Calculations on V_Ga near the interface of HfO<sub>2</sub> with the (110) face of GaAs (7.1 Å into the GaAs from interface 2, the lower (110) face of GaAs against HfO2, at a site bonded to 4 As) with r²SCAN (remark: one site in one model; one charge is only metastable; the defect moves or rebonds away from this site; the same calculation in HSE06 missed its lab check) yield a thermodynamic charge-state transition energy (+3/+1) from the valence band top of GaAs of -0.17 eV, a thermodynamic charge-state transition energy (+2/+1) from the valence band top of GaAs of -0.41 eV and a thermodynamic charge-state transition energy (0/-1) from the valence band top of GaAs of -0.06 eV.
With HSE, we obtain for interstitial C in stibnite Sb2S3 (space group Pnma) (remark: a lower state may be missing; this method missed its lab check) a highest stable charge state of 4 e and a lower limit of the stable charge states of -2 e.
Calculations on a single Hf adatom on one-layer WS<sub>2</sub> with transition-state theory on r²SCAN+rVV10 (remark: this method missed its lab check on barriers; the adatom is metastable, as it's lower once it enters or rearranges the surface; functionals disagree on its spin) yield a site-to-site jump frequency per path along the easiest direction at 25 °C of 5.9 s⁻¹, a site-to-site jump frequency per path along the easiest direction at 100 °C of 1300 s⁻¹, a site-to-site jump frequency per path along the easiest direction at 250 °C of 600000 s⁻¹ and a site-to-site jump frequency per path along the easiest direction at 400 °C of 1.8e+07 s⁻¹.
With r²SCAN, we obtain for an O atom (bonded to 1 In and 2 Ga; 3.63 Å from the defect) at two interstitial H from a split H2 (charge 0; as one H on metal and a hydroxyl; the metals nearest to either H are Zn at 1.6 Å, Zn at 1.9 Å, Ga at 2.3 Å, Zn at 2.5 Å and In at 2.7 Å) in non-crystalline In–Ga–Zn oxide with [In]:[Ga]:[Zn] = 3:1:2 (remark: not checked against measurements; a learned potential made the glass; includes a lasting rearrangement of the glass; with the core hole its sign may differ) an initial-state ΔBE(O 1s) vs. the O mean in the defect-free film of 0.23 eV and an O 1s binding energy shift without final-state effects, relative to the same atom in the absence of the defect of 0.11 eV.